First-principles data

According to G0W0@ωB97X-D3(BJ)//ωB97X-D3(BJ), gaseous ZnCl(OtBu) (name: (tert-butoxo)chlorozinc) (remark: not checked against measurements) has an ionisation energy of occupied level 8, counted from the highest, degenerate levels grouped of 13.4 eV, an ionisation energy of occupied level 9, counted from the highest, degenerate levels grouped of 14.3 eV, an ionisation energy of occupied level 10, counted from the highest, degenerate levels grouped of 15.5 eV, an ionisation energy of occupied level 11, counted from the highest, degenerate levels grouped of 15.7 eV, an ionisation energy of occupied level 12, counted from the highest, degenerate levels grouped of 17.6 eV and an ionisation energy of occupied level 13, counted from the highest, degenerate levels grouped of 18.2 eV.
At the G0W0@ωB97X-D3(BJ)//ωB97X-D3(BJ) level, gaseous Al(tBu) (name: (tert-butyl)aluminium) (remark: not checked against measurements) shows an ionisation energy of occupied level 8, counted from the highest, degenerate levels grouped of 17.9 eV, an ionisation energy of occupied level 9, counted from the highest, degenerate levels grouped of 22.2 eV and an ionisation energy of occupied level 10, counted from the highest, degenerate levels grouped of 24.9 eV.
According to G0W0@ωB97X-D3(BJ)//ωB97X-D3(BJ), gaseous TeH(OSiMe3) (name: hydrido(trimethylsiloxo)tellurium) (remark: not checked against measurements) has an ionisation energy of occupied level 8, counted from the highest, degenerate levels grouped of 14.1 eV, an ionisation energy of occupied level 9, counted from the highest, degenerate levels grouped of 14.5 eV, an ionisation energy of occupied level 10, counted from the highest, degenerate levels grouped of 14.7 eV, an ionisation energy of occupied level 11, counted from the highest, degenerate levels grouped of 16.1 eV, an ionisation energy of occupied level 12, counted from the highest, degenerate levels grouped of 20.1 eV and an ionisation energy of occupied level 13, counted from the highest, degenerate levels grouped of 22.1 eV.
At the G0W0@ωB97X-D3(BJ)//ωB97X-D3(BJ) level, gaseous InH3(py) (name: trihydrido(pyridine)indium) (remark: not checked against measurements) shows an ionisation energy of occupied level 8, counted from the highest, degenerate levels grouped of 15.4 eV, an ionisation energy of occupied level 9, counted from the highest, degenerate levels grouped of 15.8 eV, an ionisation energy of occupied level 10, counted from the highest, degenerate levels grouped of 17.0 eV, an ionisation energy of occupied level 11, counted from the highest, degenerate levels grouped of 17.1 eV, an ionisation energy of occupied level 12, counted from the highest, degenerate levels grouped of 18.7 eV and an ionisation energy of occupied level 13, counted from the highest, degenerate levels grouped of 21.4 eV.
According to G0W0@ωB97X-D3(BJ)//ωB97X-D3(BJ), gaseous MgH(iPr) (name: hydrido(isopropyl)magnesium) (remark: not checked against measurements) has an ionisation energy of occupied level 8, counted from the highest, degenerate levels grouped of 15.1 eV, an ionisation energy of occupied level 9, counted from the highest, degenerate levels grouped of 18.5 eV, an ionisation energy of occupied level 10, counted from the highest, degenerate levels grouped of 22.0 eV and an ionisation energy of occupied level 11, counted from the highest, degenerate levels grouped of 24.2 eV.
According to G0W0@ωB97X-D3(BJ)//ωB97X-D3(BJ), gaseous AlFI2 (name: fluorodiiodoaluminium) (remark: not checked against measurements) has an ionisation energy of occupied level 8, counted from the highest, degenerate levels grouped of 21.6 eV and an ionisation energy of occupied level 9, counted from the highest, degenerate levels grouped of 36.4 eV.
According to G0W0@ωB97X-D3(BJ)//ωB97X-D3(BJ), gaseous SiF3Br (name: bromotrifluorosilane) (remark: not checked against measurements) has an ionisation energy of occupied level 8, counted from the highest, degenerate levels grouped of 20.7 eV, an ionisation energy of occupied level 9, counted from the highest, degenerate levels grouped of 25.5 eV, an ionisation energy of occupied level 10, counted from the highest, degenerate levels grouped of 38.3 eV and an ionisation energy of occupied level 11, counted from the highest, degenerate levels grouped of 39.1 eV.
At the G0W0@ωB97X-D3(BJ)//ωB97X-D3(BJ) level, gaseous ZnCl(StBu) (name: (tert-butanethiolato)chlorozinc) (remark: not checked against measurements) shows an ionisation energy of occupied level 8, counted from the highest, degenerate levels grouped of 13.6 eV, an ionisation energy of occupied level 9, counted from the highest, degenerate levels grouped of 14.3 eV, an ionisation energy of occupied level 10, counted from the highest, degenerate levels grouped of 15.6 eV, an ionisation energy of occupied level 11, counted from the highest, degenerate levels grouped of 15.7 eV, an ionisation energy of occupied level 12, counted from the highest, degenerate levels grouped of 17.6 eV and an ionisation energy of occupied level 13, counted from the highest, degenerate levels grouped of 18.0 eV.
According to G0W0@ωB97X-D3(BJ)//ωB97X-D3(BJ), gaseous Ga(OAc) (name: (acetato)gallium) (remark: not checked against measurements) has an ionisation energy of occupied level 8, counted from the highest, degenerate levels grouped of 18.4 eV, an ionisation energy of occupied level 9, counted from the highest, degenerate levels grouped of 24.3 eV, an ionisation energy of occupied level 10, counted from the highest, degenerate levels grouped of 26.4 eV, an ionisation energy of occupied level 11, counted from the highest, degenerate levels grouped of 30.0 eV and an ionisation energy of occupied level 12, counted from the highest, degenerate levels grouped of 33.2 eV.
According to G0W0@ωB97X-D3(BJ)//ωB97X-D3(BJ), gaseous AlH2(tBu) (name: (tert-butyl)dihydridoaluminium) (remark: not checked against measurements) has an ionisation energy of occupied level 8, counted from the highest, degenerate levels grouped of 15.9 eV, an ionisation energy of occupied level 9, counted from the highest, degenerate levels grouped of 18.1 eV, an ionisation energy of occupied level 10, counted from the highest, degenerate levels grouped of 22.3 eV and an ionisation energy of occupied level 11, counted from the highest, degenerate levels grouped of 25.1 eV.
According to G0W0@ωB97X-D3(BJ)//ωB97X-D3(BJ), gaseous AlMe2(NMe2) (name: (dimethylamido)dimethylaluminium) (remark: not checked against measurements) has an ionisation energy of occupied level 8, counted from the highest, degenerate levels grouped of 15.0 eV, an ionisation energy of occupied level 9, counted from the highest, degenerate levels grouped of 15.3 eV, an ionisation energy of occupied level 10, counted from the highest, degenerate levels grouped of 16.0 eV, an ionisation energy of occupied level 11, counted from the highest, degenerate levels grouped of 20.0 eV, an ionisation energy of occupied level 12, counted from the highest, degenerate levels grouped of 21.8 eV and an ionisation energy of occupied level 13, counted from the highest, degenerate levels grouped of 22.7 eV.
According to G0W0@ωB97X-D3(BJ)//ωB97X-D3(BJ), gaseous GaCl3(py) (name: trichloro(pyridine)gallium) (remark: not checked against measurements) has an ionisation energy of occupied level 8, counted from the highest, degenerate levels grouped of 14.5 eV, an ionisation energy of occupied level 9, counted from the highest, degenerate levels grouped of 14.8 eV, an ionisation energy of occupied level 10, counted from the highest, degenerate levels grouped of 15.4 eV, an ionisation energy of occupied level 11, counted from the highest, degenerate levels grouped of 16.4 eV, an ionisation energy of occupied level 12, counted from the highest, degenerate levels grouped of 17.5 eV and an ionisation energy of occupied level 13, counted from the highest, degenerate levels grouped of 17.7 eV.
According to G0W0@ωB97X-D3(BJ)//ωB97X-D3(BJ), gaseous InMeI2 (name: diiodo(methyl)indium) (remark: not checked against measurements) has an ionisation energy of occupied level 8, counted from the highest, degenerate levels grouped of 14.7 eV, an ionisation energy of occupied level 9, counted from the highest, degenerate levels grouped of 20.5 eV, an ionisation energy of occupied level 10, counted from the highest, degenerate levels grouped of 21.1 eV, an ionisation energy of occupied level 11, counted from the highest, degenerate levels grouped of 22.3 eV and an ionisation energy of occupied level 12, counted from the highest, degenerate levels grouped of 25.4 eV.
At the G0W0@ωB97X-D3(BJ)//ωB97X-D3(BJ) level, gaseous In(SiCl3)Cl2 (name: dichloro(trichlorosilyl)indium) (remark: not checked against measurements) shows an ionisation energy of occupied level 8, counted from the highest, degenerate levels grouped of 15.2 eV, an ionisation energy of occupied level 9, counted from the highest, degenerate levels grouped of 18.3 eV, an ionisation energy of occupied level 10, counted from the highest, degenerate levels grouped of 23.9 eV, an ionisation energy of occupied level 11, counted from the highest, degenerate levels grouped of 24.5 eV, an ionisation energy of occupied level 12, counted from the highest, degenerate levels grouped of 25.9 eV and an ionisation energy of occupied level 13, counted from the highest, degenerate levels grouped of 26.0 eV.